DFT results

Crystal, Case, Theory, Remark, Result
reaction CoCp(CO)2* → Co(cyclo[CCHCHCHCH])(CO)2* + H* on Co/Si-terminated CoSi(100) precovered with 14.1 Si per nm², 1.56 nm² cell, rev-vdW-DF2, "the barrier may be too high, as the path starts above the reactants' lowest state; the surface itself rearranges", "C–H distance in the transition state, breaking bond 1.46 angstrom; ν_imag of the transition state (magnitude, slab frozen) 856 cm^-1; q_Bader(ads) at the TS -0.81 e; ΔZPE‡ (forward) -0.16 eV"
surface reaction CH₂CHCH₂* + O* ⟶ CH₂CHCH* + OH* on the Pt(111) slab, -, rev-vdW-DF2, -, "C–H distance in the transition state, breaking bond 1.36 angstrom; hydrogen-oxygen distance in the activated complex (bond being formed) 1.26 angstrom; ν_imag of the transition state (magnitude, slab frozen) 1390 cm^-1; q_Bader(ads) at the TS -0.48 e; ΔZPE‡ (forward) -0.16 eV"
CH₃C(CH₂)N* dissociation to CH₂C(CH₂)N* and H* on NiSi(010) with mixed Ni/Si termination (indexed with b < a < c), -, rev-vdW-DF2, -, "C–H distance in the transition state, breaking bond 1.57 angstrom; ν_imag of the transition state (magnitude, slab frozen) 828 cm^-1; q_Bader(ads) at the TS -1.77 e; ΔZPE‡ (forward) -0.14 eV"
reaction Rh(cod)(Cp)* → Rh(cyclo[CH2CH2CHCHCH2CHCHCH])(Cp)* + H* on Rh(211) precovered with 7.3 CO per nm², "1.78 nm² cell, cod: 1,5-cyclooctadiene", rev-vdW-DF2, "the barrier may be far too high, as the path may not begin at the reactant's lowest pose", "C–H distance in the transition state, breaking bond 1.55 angstrom; ν_imag of the transition state (magnitude, slab frozen) 965 cm^-1; q_Bader(ads) at the TS 0.31 e; ΔZPE‡ (forward) -0.21 eV"
reaction Ir(EtCp)(CO)2* → Ir(cyclo[C(CHCH3)CHCHCHCH])(CO)2* + H* on Ir(111) precovered with 1.9 (EtCp) per nm², 1.61 nm² cell, rev-vdW-DF2, -, "C–H distance in the transition state, breaking bond 1.69 angstrom; ν_imag of the transition state (magnitude, slab frozen) 336 cm^-1; q_Bader(ads) at the TS -0.42 e; ΔZPE‡ (forward) -0.17 eV"
reaction Sc(Me-amd)2* → Sc(CH3NC(CH3)NCH2)(Me-amd)* + H* on Sc/Si-terminated ScSi(010) (axes c < a < b), "Me-amd: N,N'-dimethylacetamidinate", rev-vdW-DF2, -, "C–H distance in the transition state, breaking bond 1.68 angstrom; ν_imag of the transition state (magnitude, slab frozen) 1005 cm^-1; q_Bader(ads) at the TS -1.38 e; ΔZPE‡ (forward) -0.19 eV"
elementary step Mo(acac)3* → Mo(CH₃C(O)CC(CH₃)O)(acac)2* + H* on Mo(110) with 6.8 NH nm⁻² preadsorbed, "1.75 nm² cell, acac: acetylacetonate", rev-vdW-DF2, -, "C–H distance in the transition state, breaking bond 1.28 angstrom; ν_imag of the transition state (magnitude, slab frozen) 106 cm^-1; q_Bader(ads) at the TS -2.86 e; ΔZPE‡ (forward) -0.12 eV"
Ni(iPr-amd)2* → Ni(CH₃CH(CH₃)NC(CH₃)NC(CH₃)CH₃)(iPr-amd)* + H* on Al/Ni-terminated NiAl(110) at a C₂H₅ precoverage of 4.9 nm⁻², "1.64 nm² cell, iPr-amd: N,N'-diisopropylacetamidinate", rev-vdW-DF2, "the barrier may be too high, as the path starts above the reactants' lowest state", "C–H distance in the transition state, breaking bond 2.14 angstrom; ν_imag of the transition state (magnitude, slab frozen) 68 cm^-1; q_Bader(ads) at the TS -0.21 e; ΔZPE‡ (forward) -0.18 eV"
reaction TiCpCl3* → Ti(cyclo[CCHCHCHCH])Cl3* + H* on Si-terminated C54-TiSi2(111) precovered with 3.3 (Cp) per nm², 1.82 nm² cell, rev-vdW-DF2, a lower path may have been missed, "C–H distance in the transition state, breaking bond 1.31 angstrom; ν_imag of the transition state (magnitude, slab frozen) 301 cm^-1; q_Bader(ads) at the TS -1.10 e; ΔZPE‡ (forward) -0.19 eV"
the reaction HCN* → CN* + H* on Al/Co-terminated CoAl(110) precovered with 14.3 Al per nm², 0.91 nm² cell, rev-vdW-DF2, -, "C–H distance in the transition state, breaking bond 1.52 angstrom; ν_imag of the transition state (magnitude, slab frozen) 749 cm^-1; ΔZPE‡ (forward) -0.18 eV"
CHCHCHCHCCH* → CHCCHCHCHC* + H* on N/Ti-terminated TiN(100), -, rev-vdW-DF2, -, "C–H distance in the transition state, breaking bond 1.92 angstrom; ν_imag of the transition state (magnitude, slab frozen) 643 cm^-1; q_Bader(ads) at the TS -0.93 e; ΔZPE‡ (forward) -0.13 eV"
the reaction CH3* → CH2* + H* on Si-terminated NbSi2(10-12) precovered with 11.7 Si per nm², 1.53 nm² cell, rev-vdW-DF2, the layer has a lower arrangement that the search missed, "C–H distance in the transition state, breaking bond 1.95 angstrom; ν_imag of the transition state (magnitude, slab frozen) 736 cm^-1; q_Bader(ads) at the TS -1.29 e; ΔZPE‡ (forward) -0.18 eV"
the reaction Ni(CH2CHCH2)2* → Ni(CH2CHCH2)(CH2CHCH)* + H* on Si-terminated NiSi2(111) precovered with 7.8 H per nm², 1.15 nm² cell, rev-vdW-DF2, "the barrier may be too high, as the path starts above the reactants' lowest state; the layer rearranges into a higher form than its reference, and a lower one may exist", "C–H distance in the transition state, breaking bond 1.68 angstrom; ν_imag of the transition state (magnitude, slab frozen) 815 cm^-1; q_Bader(ads) at the TS -1.93 e; ΔZPE‡ (forward) -0.20 eV"
CH₃C* → CH₂C* + H* on Al/Ru-terminated RuAl(110), -, rev-vdW-DF2, -, "C–H distance in the transition state, breaking bond 1.64 angstrom; ν_imag of the transition state (magnitude, slab frozen) 829 cm^-1; q_Bader(ads) at the TS -0.67 e; ΔZPE‡ (forward) -0.14 eV"
the reaction CH3CH2CH* → CH3CH2C* + H* on Al/Cu-terminated θ-CuAl2(101), -, rev-vdW-DF2, -, "C–H distance in the transition state, breaking bond 1.73 angstrom; ν_imag of the transition state (magnitude, slab frozen) 972 cm^-1; q_Bader(ads) at the TS -1.52 e; ΔZPE‡ (forward) -0.13 eV"
CH₃CCH* → CH₂CCH* + H* on Hf/N-terminated HfN(100), -, rev-vdW-DF2, -, "C–H distance in the transition state, breaking bond 1.66 angstrom; ν_imag of the transition state (magnitude, slab frozen) 1021 cm^-1; q_Bader(ads) at the TS -1.54 e; ΔZPE‡ (forward) -0.18 eV"